Calculated properties

compound  symmetry  method  absorption of a small sphere in water (400 to 700 nm) [μm²/μm³]  absorption of a small sphere in water (700 to 1350 nm) [μm²/μm³]
Hf3NiIr2GaAl2  Amm2  r²SCAN  11  3.2
SrPtGe2Si  I4mm  r²SCAN  15  5.7
Pd5Au6Zn  Cmmm  r²SCAN  20  5.2
NbV3C2As2  P3m1  r²SCAN  14  4.5
Ti4ZnC2Bi  P-6m2  r²SCAN  16  5.5
CaMgAu2Ga2  P-3m1  r²SCAN  21  3.7
TiCoGa  P-62m  r²SCAN  9.3  2.8
Cu12Zn3Ga  P4/mmm  r²SCAN  27  0.74
Rh3Cu5  R-3m  r²SCAN  15  3.1
FeSn2  Fm-3m  r²SCAN  9.5  4.0
Hf2TiN2  Pnma  r²SCAN  19  5.1
Y2Rh2Sb  Immm  r²SCAN  14  6.6
Rh4Cu3  I4/mmm  r²SCAN  9.9  2.4
ZrFeZn  Imma  r²SCAN  16  5.1
Cr2B3  Cmcm  r²SCAN  15  4.6
Sc2ZnIn  P4/mmm  r²SCAN  16  3.9
CoPd2S4  Imma  r²SCAN  16  4.8
Np2MnIr3  R-3m  r²SCAN  12  3.4
TaVPt6  P4/mmm  r²SCAN  7.1  3.0
YSc3Pd8Sn4  R-3m  r²SCAN  20  6.7
Ta5Nb2Pt  C2/m  r²SCAN  14  3.4
PdCu3Au7  P3m1  r²SCAN  24  4.1
LaNi2Rh3  P6/mmm  r²SCAN  13  3.3
Ir3InAl2  P4/mmm  r²SCAN  16  8.2